First-principles data

Calculations on Al substituting for Pb (next to 2 S and 4 Te) in Pb6SSeTe4 (P1) (1 in 18) with BLYP (remark: doubtful: it includes the strain energy of another functional's geometry) yield a substitution energy E_sub of -0.1 eV.
Calculations on Be substituting for Al (site 1 of 3) in MoAl5 (P6322) (1 in 40) with vdW-DF3-opt2 (remark: doubtful: it includes the strain energy of another functional's geometry) yield a substitution energy E_sub of 0.9 eV.
Calculations on the point defect Mo_V in VSe (vanadium(II) selenide) (Cmcm) (on 1 of 16 sublattice sites) with PET-OMat-S (machine-learned potential) (remark: doubtful) yield a substitution energy E_sub of 1.4 eV.
Calculations on the point defect As_N in VTi3C3N (R3m) (on 1 of 4 sublattice sites) with r2SCAN meta-GGA yield a substitution energy E_sub of 5.2 eV.